First-principles data

When [TaO(C3H2O4)(OH)3]²⁻ dissolved in water (distorted octahedral, singlet, ligand bound by 2 carboxyl O; ligand, in any protonation state: malonate) is calculated with ωB97M-V/SMD//B3LYP-D4 with no outer waters, the IAO-derived charge on the tantalum atom is 1.87 e, the q_IAO(mal) is -1.48 e, the average net charge per OH⁻ ligand from IAO population analysis is -0.51 e, the partial charge of the oxo oxygen in the intrinsic atomic orbital basis is -0.85 e and the maximum hydrogen IAO charge is 0.395 e.

We ran ωB97M-V/SMD//B3LYP-D4 with no outer waters on the aqueous [Ta(C5H9NO2)(OH)5] complex (octahedral, singlet, ligand bound by 1 carboxyl O, protonated at amine N; ligand, in any protonation state: L-prolinate) and found that its IAO-derived charge on the tantalum atom is 1.97 e, its intrinsic atomic orbital charge on the L-prolinate ligand is 0.31 e, its average net charge per OH⁻ ligand from IAO population analysis is -0.46 e and its maximum hydrogen IAO charge is 0.410 e.